Computed values

harmonic transition-state theory on rev-vdW-DF2 gives the MoSi$_2$(10-11) surface reaction SiHI* → SiI* + H* (hexagonal crystal structure, Si-terminated slab) (remark: this method missed its lab check on barriers; no saddle was found on the path) a log10 of the backward rate constant in s⁻¹ (300 °C, per site at unit coverages) of 8.5.
harmonic transition-state theory on RPBE//rev-vdW-DF2 gives TiF$_4$* → TiF$_3$* + F* on Si-terminated C54-TiSi$_2$(111) (8.8 preadsorbed Si/nm²) (1.36 nm² surface supercell) (remark: DFT didn't follow the whole path; the saddle is mainly another motion than the bond's breaking) a log10 of the backward rate constant in s⁻¹ (300 °C, per site at unit coverages) of 6.8 and a log10 of the reaction probability per collision from the gas (300 °C) of -12.0.
harmonic transition-state theory on r2SCAN+rVV10//rev-vdW-DF2 predicts that CpTiCl3* + Al(CH$_3$)$_2$Cl* → CpTiCl2* + Al(CH$_3$)$_2$Cl$_2$* on the Al-terminated γ-TiAl(110) surface (remark: the same calculation in rev-vdW-DF2 missed its lab check on barriers; the energy of spin polarization is rev-vdW-DF2's; the program warned about an electronic state; only an estimate, as no saddle converged; the slab's lower magnetic state isn't used; further bonds break past the saddle) has a log10 of the backward rate constant in s⁻¹ (300 °C, per site at unit coverages) of 3.4.
harmonic transition-state theory on r2SCAN+rVV10//rev-vdW-DF2 gives the reaction SiH3SiH2SiH2* → SiH3SiH2* + SiH2* on Si-terminated MnP-type RhSi(011) (axes b < a < c) (remark: the same calculation in rev-vdW-DF2 missed its lab check on barriers; an adsorbate has partly split; the saddle has no imaginary mode on a rigid slab) a log10 of the backward rate constant in s⁻¹ (300 °C, per site at unit coverages) of 0.9.
harmonic transition-state theory on rev-vdW-DF2 gives the H$_2$O(a) + O(a) → 2 OH(a) step at the NbSi$_2$(10-12) surface terminated by Si atoms (remark: this method missed its lab check on barriers) a log10 of the backward rate constant in s⁻¹ (300 °C, per site at unit coverages) of 7.2.
harmonic transition-state theory on RPBE//rev-vdW-DF2 gives Mo(CO)(NO)* dissociation into Mo(NO)* and CO* on Mo(110) (remark: a ligand is bound by another atom than usual) a log10 of the backward rate constant in s⁻¹ (300 °C, per site at unit coverages) of 7.2.
harmonic transition-state theory on optB88-vdW//rev-vdW-DF2 gives the reaction H2* + Cl* → HCl* + H* on Al-terminated θ-CuAl2(001) precovered with 9.6 Cl per nm² (1.46 nm² cell) (remark: the same calculation in rev-vdW-DF2 missed its lab check on clean surfaces' barriers; the surface itself rearranges; the layer has a lower arrangement that the search missed; the barrier may be too high, as the path starts above the reactants' lowest state; may include a further rebuilding of the surface) a log10 of the backward rate constant in s⁻¹ (300 °C, per site at unit coverages) of 3.6.
harmonic transition-state theory on rev-vdW-DF2 predicts that the reaction I2* → 2 I* on Ni-terminated δ-Ni2Si(100) (axes b < a < c) (remark: this method missed its lab check on barriers; the saddle is mainly another motion than the bond's breaking; a reactant or product has no intact minimum) has a log10 of the backward rate constant in s⁻¹ (300 °C, per site at unit coverages) of -10.1.
harmonic transition-state theory on optB88-vdW//rev-vdW-DF2 predicts that the reaction Mo((CH3)3CNH)((CH3)3CN)(NH)* + H* → Mo((CH3)3CN)(NH)* + (CH3)3CNH2* on Mo/N-terminated β-Mo2N(001) (remark: the same calculation in rev-vdW-DF2 missed its lab check on barriers; the program warned about an electronic state) has a log10 of the backward rate constant in s⁻¹ (300 °C, per site at unit coverages) of -0.3.
harmonic transition-state theory on r2SCAN+rVV10//rev-vdW-DF2 predicts that acac(ads) + N$_{2}$H$_{4}$(ads) → Hacac(ads) + NH$_{2}$NH(ads) on Rh(211) (Hacac: acetylacetone (enol), acac: acetylacetonate) (remark: the same calculation in rev-vdW-DF2 missed its lab check on barriers; the slab's lower magnetic state isn't used) has a log10 of the backward rate constant in s⁻¹ (300 °C, per site at unit coverages) of 7.9.
harmonic transition-state theory on RPBE//rev-vdW-DF2 gives cleavage of iodine from surface-bound SiI$_3$CH$_2$CHCH$_2$, with SiI$_2$CH$_2$CHCH$_2$ and I both staying adsorbed, on CoSi$_2$(111) terminated by silicon a log10 of the backward rate constant in s⁻¹ (300 °C, per site at unit coverages) of -3.6 and a log10 of the reaction probability per collision from the gas (300 °C) of -18.8.
harmonic transition-state theory on r2SCAN+rVV10//rev-vdW-DF2 gives cyclo[C(CH$_3$)(SiI$_3$)CHCHCHCH]* → MeCp* + SiI$_3$* on Si-terminated PtSi(011) (b < a < c) (remark: the same calculation in rev-vdW-DF2 missed its lab check on barriers; a pose with a barely broken bond is lower) a log10 of the backward rate constant in s⁻¹ (300 °C, per site at unit coverages) of -6.8.
harmonic transition-state theory on r2SCAN+rVV10//rev-vdW-DF2 gives the elementary step *Al(CH$_3$CH(CH$_2$)CH$_3$)(acac) → *Al(CH$_3$CH(CH$_2$)CH$_3$) + *acac on the Al/Co termination of CoAl(110) (acac: acetylacetonate) (remark: the same calculation in rev-vdW-DF2 missed its lab check on barriers; the saddle has no imaginary mode on a rigid slab; DFT didn't follow the whole path; the slab's lower magnetic state isn't used) a log10 of the backward rate constant in s⁻¹ (300 °C, per site at unit coverages) of 9.0.
harmonic transition-state theory on optB88-vdW//rev-vdW-DF2 predicts that the bimolecular surface reaction of Zn(C$_2$H$_5$) and RuOF$_4$ adsorbates to Zn(C$_2$H$_5$)F and RuOF$_3$ adsorbates on the (0001) face of ruthenium (remark: the same calculation in rev-vdW-DF2 missed its lab check on barriers) has a log10 of the backward rate constant in s⁻¹ (300 °C, per site at unit coverages) of 8.5.
harmonic transition-state theory on RPBE//rev-vdW-DF2 gives Al(acac)(CH$_3$)$_2$* → Al(CH$_3$)$_2$* + acac* on the Al/Sc-terminated Al$_3$Sc(111) surface (acac: acetylacetonate) (remark: an earlier saddle may be higher) a log10 of the backward rate constant in s⁻¹ (300 °C, per site at unit coverages) of 4.6 and a log10 of the reaction probability per collision from the gas (300 °C) of -15.2.
harmonic transition-state theory on RPBE//rev-vdW-DF2 gives the reaction Ta((CH3)3CN)(N(CH3)2)3* → Ta(CH3C(CH2)(CH3)N)(N(CH3)2)3* + H* on Al-terminated Al3Ta(110) a log10 of the backward rate constant in s⁻¹ (300 °C, per site at unit coverages) of 2.2 and a log10 of the reaction probability per collision from the gas (300 °C) of -25.6.